tetragonal ordered Hf0.5Ti0.5N (P4/mmm, No. 123) by DFT-r2SCAN => DOS within ~0.2 eV of EF 0.399 states/eV per atom, ⟨vF⟩ 7.594 10⁵ m/s, modulus of rigidity (Hill average) 184.4 GPa, Young's modulus (Voigt–Reuss–Hill average) 456.4 GPa, elastic tensor component C11 533.6 GPa, elastic tensor component C12 213.3 GPa
tetragonal Si2GeC (P-4m2, No. 115), +1.6% uniaxial strain along [110] by rSCAN => DOS within ~0.2 eV of EF 0.168 states/eV per atom, ⟨vF⟩ 4.792 10⁵ m/s
monoclinic Ni3PtGe2Si2 (Pm, No. 6), +1% biaxial strain in the (100) plane by DFT-PBE => DOS within ~0.2 eV of EF 0.346 states/eV per atom, strain energy 1.709 meV/atom, avg. in-plane stress (+ = tension) 2.067 GPa
HfSeTe, sheet, on the lattice of MoSeTe by DFT-r2SCAN => DOS within ~0.2 eV of EF 0.338 states/eV per atom
LiY2Pt (Fm-3m) by WC => DOS within ~0.2 eV of EF 0.773 states/eV per atom, ⟨vF⟩ 3.163 10⁵ m/s
iridium (Ir), at 5 GPa by DFT-PBEsol => DOS within ~0.2 eV of EF 0.877 states/eV per atom, ⟨vF⟩ 8.147 10⁵ m/s
cubic IrW (Pm-3m, No. 221), on the lattice of WAg by LAK => DOS within ~0.2 eV of EF 1.693 states/eV per atom, ⟨vF⟩ 4.496 10⁵ m/s
Mn4SeTe3 (P4mm) by rev-vdW-DF2 (remark: not the ground state) => DOS within ~0.2 eV of EF 0.738 states/eV per atom, spin polarisation in the vicinity of the Fermi level 50.00 %, highest spin magnetic moment among all atomic sites 1.623 μ_B
tetragonal MgCu3PdV3 (P4mm, No. 99), +1.2% biaxial strain in the (001) plane by DFT (LDA) (remark: doubtful: the average over energy may be far from the value at the Fermi level itself, and can even change the other way) => DOS within ~0.2 eV of EF 0.608 states/eV per atom
Cu6SnSi (Pmm2) by optB88-vdW => DOS within ~0.2 eV of EF 0.254 states/eV per atom
layered perovskite Sr2RuO4 (I4/mmm) by DFT-PBE => DOS within ~0.2 eV of EF 0.508 states/eV per atom, spin polarisation in the vicinity of the Fermi level 9.49 %, highest spin magnetic moment among all atomic sites 0.191 μ_B
tetragonal Pd2LaGe2 (I4/mmm, No. 139), -3% uniaxial strain along [001] by optB88-vdW => DOS within ~0.2 eV of EF 0.500 states/eV per atom, strain energy 4.281 meV/atom, uniaxial stress (+ tensile, − compressive) -2.340 GPa
orthorhombic CuSnCd2O4 (Pmm2, No. 25) by DFT-PBEsol (remark: doubtful) => DOS within ~0.2 eV of EF 0.260 states/eV per atom, spin polarisation in the vicinity of the Fermi level -57.69 %
orthorhombic In2W2PC (Amm2, No. 38) by DFT-PBE => DOS within ~0.2 eV of EF 0.523 states/eV per atom
In3Ga (Cmmm), at 4 GPa by DFT-PBEsol => DOS within ~0.2 eV of EF 0.414 states/eV per atom
trigonal SbNbAs2Cl2 (P3m1, No. 156), on the lattice of SbNbP2Cl2 by DFT (LDA) => DOS within ~0.2 eV of EF 0.668 states/eV per atom